DFT results

Task: estimate the r²SCAN+U and HSE06 result for Y$_5$Mo$_2$O$_{12}$ (#31).
Answer: elastic stiffness constant C$_{11}$ 287 GPa, elastic stiffness constant C$_{12}$ 128 GPa, elastic stiffness constant C$_{13}$ 92.5 GPa, elastic stiffness constant C$_{22}$ 278 GPa, elastic stiffness constant C$_{23}$ 110 GPa and elastic stiffness constant C$_{33}$ 240 GPa

Q: What does r²SCAN+rVV10 and r²SCAN give for dithallium pentasulfide (#19)?
A: The elastic stiffness constant C$_{44}$ is 6.2 GPa, the elastic stiffness constant C$_{55}$ is 7.3 GPa and the elastic stiffness constant C$_{66}$ is 6.3 GPa.

Task: estimate the r²SCAN result for Ga$_3$PSe$_3$ (#31).
Answer: elastic stiffness constant C$_{44}$ 33.5 GPa, elastic stiffness constant C$_{55}$ 38.6 GPa and elastic stiffness constant C$_{66}$ 14.0 GPa

Q: What does r²SCAN give for ScGeSbO6 (P42nm)?
A: The elastic stiffness constant C$_{11}$ is 285 GPa, the elastic stiffness constant C$_{12}$ is 177 GPa, the elastic stiffness constant C$_{13}$ is 145 GPa, the elastic stiffness constant C$_{33}$ is 462 GPa, the elastic stiffness constant C$_{44}$ is 112 GPa and the elastic stiffness constant C$_{66}$ is 217 GPa.

Task: estimate the r²SCAN result for AgBiIn4S8 (R3m).
Answer: elastic stiffness constant C$_{11}$ 98.8 GPa, elastic stiffness constant C$_{12}$ 52.5 GPa, elastic stiffness constant C$_{13}$ 49.8 GPa, elastic stiffness constant C$_{33}$ 104 GPa, elastic stiffness constant C$_{44}$ 17.6 GPa and elastic stiffness constant C$_{14}$ 9.0 GPa

Q: What does r²SCAN+U+rVV10 and HSE06 give for NH$_4$VO(PO$_4$)·H$_2$O (#4)?
A: The elastic stiffness constant C$_{11}$ is 106 GPa, the elastic stiffness constant C$_{12}$ is 21.7 GPa, the elastic stiffness constant C$_{13}$ is 13.1 GPa, the elastic stiffness constant C$_{22}$ is 93.8 GPa, the elastic stiffness constant C$_{23}$ is 16.4 GPa and the elastic stiffness constant C$_{33}$ is 8.6 GPa.

Task: estimate the r²SCAN+rVV10 and r²SCAN result for Ba$_2$SnSb$_2$ (#36).
Answer: elastic stiffness constant C$_{11}$ 61.3 GPa, elastic stiffness constant C$_{12}$ 27.7 GPa, elastic stiffness constant C$_{13}$ 15.5 GPa, elastic stiffness constant C$_{22}$ 55.2 GPa, elastic stiffness constant C$_{23}$ 17.6 GPa and elastic stiffness constant C$_{33}$ 51.2 GPa

Q: What does r²SCAN give for indium metaphosphate (#9)?
A: The elastic stiffness constant C$_{46}$ is 3.2 GPa.

Q: What does r²SCAN give for BaSn$_3$O$_4$ (#190)?
A: The elastic stiffness constant C$_{11}$ is 52.3 GPa, the elastic stiffness constant C$_{12}$ is 30.9 GPa, the elastic stiffness constant C$_{13}$ is 19.8 GPa, the elastic stiffness constant C$_{33}$ is 135 GPa and the elastic stiffness constant C$_{44}$ is 33.9 GPa.

Q: What does r²SCAN give for CuGaSeS (#9)?
A: The elastic stiffness constant C$_{11}$ is 132 GPa, the elastic stiffness constant C$_{12}$ is 36.0 GPa, the elastic stiffness constant C$_{13}$ is 63.0 GPa, the elastic stiffness constant C$_{22}$ is 132 GPa, the elastic stiffness constant C$_{23}$ is 63.4 GPa and the elastic stiffness constant C$_{33}$ is 107 GPa.

Task: estimate the r²SCAN+rVV10 and r²SCAN result for AgAlP$_2$Se$_6$ (#5).
Answer: elastic stiffness constant C$_{46}$ -1.2 GPa

Task: estimate the r²SCAN and HSE06 result for Al$_3$Sn(BO$_3$)$_4$ (#155).
Answer: elastic stiffness constant C$_{11}$ 436 GPa, elastic stiffness constant C$_{12}$ 181 GPa, elastic stiffness constant C$_{13}$ 95.3 GPa, elastic stiffness constant C$_{33}$ 266 GPa, elastic stiffness constant C$_{44}$ 77.8 GPa and elastic stiffness constant C$_{14}$ 17.0 GPa

Task: estimate the r²SCAN result for clinohedrite (CaZnSiO$_4$·H$_2$O).
Answer: elastic stiffness constant C$_{44}$ 52.5 GPa, elastic stiffness constant C$_{55}$ 38.0 GPa, elastic stiffness constant C$_{66}$ 57.5 GPa, elastic stiffness constant C$_{15}$ 4.1 GPa, elastic stiffness constant C$_{25}$ 1.1 GPa and elastic stiffness constant C$_{35}$ -8.2 GPa

Task: estimate the r²SCAN result for Cu$_3$NbTe$_2$S$_2$ (#35).
Answer: elastic stiffness constant C$_{44}$ 20.8 GPa, elastic stiffness constant C$_{55}$ 19.3 GPa and elastic stiffness constant C$_{66}$ 30.6 GPa

Q: What does r²SCAN give for Zr2FeNiSb2 (R3m)?
A: The elastic stiffness constant C$_{11}$ is 244 GPa, the elastic stiffness constant C$_{12}$ is 83.3 GPa, the elastic stiffness constant C$_{13}$ is 91.6 GPa, the elastic stiffness constant C$_{33}$ is 235 GPa, the elastic stiffness constant C$_{44}$ is 90.0 GPa and the elastic stiffness constant C$_{14}$ is 15.1 GPa.

Task: estimate the r²SCAN+rVV10 and r²SCAN result for AgInTe2 (Pna21).
Answer: elastic stiffness constant C$_{11}$ 62.1 GPa, elastic stiffness constant C$_{12}$ 37.6 GPa, elastic stiffness constant C$_{13}$ 30.8 GPa, elastic stiffness constant C$_{22}$ 61.2 GPa, elastic stiffness constant C$_{23}$ 31.1 GPa and elastic stiffness constant C$_{33}$ 75.7 GPa

Task: estimate the r²SCAN+rVV10 and r²SCAN result for TeS (#19).
Answer: elastic stiffness constant C$_{44}$ 7.6 GPa, elastic stiffness constant C$_{55}$ 7.3 GPa and elastic stiffness constant C$_{66}$ 3.2 GPa

Task: estimate the r²SCAN+rVV10 and r²SCAN result for Sr2MgSbAs (Cmc21).
Answer: elastic stiffness constant C$_{44}$ 18.5 GPa, elastic stiffness constant C$_{55}$ 34.8 GPa and elastic stiffness constant C$_{66}$ 32.4 GPa

Task: estimate the r²SCAN result for Lu$_3$AlO$_6$ (#36).
Answer: elastic stiffness constant C$_{44}$ 68.8 GPa, elastic stiffness constant C$_{55}$ 61.4 GPa and elastic stiffness constant C$_{66}$ 56.7 GPa

Task: estimate the r²SCAN result for K3VO(CO3)(O2)2 (Cm).
Answer: elastic stiffness constant C$_{44}$ 19.1 GPa, elastic stiffness constant C$_{55}$ 18.6 GPa, elastic stiffness constant C$_{66}$ 8.5 GPa, elastic stiffness constant C$_{15}$ 3.6 GPa, elastic stiffness constant C$_{25}$ 0.8 GPa and elastic stiffness constant C$_{35}$ 0.6 GPa

Task: estimate the r²SCAN result for Bi$_7$O$_5$F$_{11}$ (#5).
Answer: elastic stiffness constant C$_{11}$ 118 GPa, elastic stiffness constant C$_{12}$ 43.0 GPa, elastic stiffness constant C$_{13}$ 43.7 GPa, elastic stiffness constant C$_{22}$ 86.1 GPa, elastic stiffness constant C$_{23}$ 38.2 GPa and elastic stiffness constant C$_{33}$ 148 GPa

Q: What does r²SCAN+rVV10 and r²SCAN give for TiS2 (P63mc)?
A: The elastic stiffness constant C$_{11}$ is 154 GPa, the elastic stiffness constant C$_{12}$ is 32.2 GPa, the elastic stiffness constant C$_{13}$ is 9.9 GPa, the elastic stiffness constant C$_{33}$ is 39.8 GPa and the elastic stiffness constant C$_{44}$ is 7.5 GPa.

Task: estimate the r²SCAN result for YAsO3 (R3m).
Answer: elastic stiffness constant C$_{11}$ 153 GPa, elastic stiffness constant C$_{12}$ 101 GPa, elastic stiffness constant C$_{13}$ 53.2 GPa, elastic stiffness constant C$_{33}$ 62.9 GPa, elastic stiffness constant C$_{44}$ 20.0 GPa and elastic stiffness constant C$_{14}$ 8.1 GPa

Q: What does r²SCAN give for Pb2ZrTiO6 (Cm)?
A: The elastic stiffness constant C$_{46}$ is 9.9 GPa.